First-principles data

Formula  Space group  Case  Method  Work function [eV]
LaAg3Sb2  P-3m1  (10-10) surface, 8.0 Å film  PBEsol+D3  4.08
WGeAs  C2/m  (100) surface, 12.0 Å film  BEEF-vdW  5.03